DFT results

W$_5$Mo$_2$ [R$\bar{3}$m] by r2SCAN meta-GGA → electronic DOS in a window of about ±0.2 eV centered on the Fermi energy 0.445 states/eV per atom
W$_2$ZrTa$_3$ [P4/mmm] by DFT (PBEsol) → electronic DOS in a window of about ±0.2 eV centered on the Fermi energy 0.966 states/eV per atom